With r²SCAN, we obtain for Y$_{2}$In$_{2}$Se$_{3}$S$_{3}$ in P1, #1 a static permittivity of 19.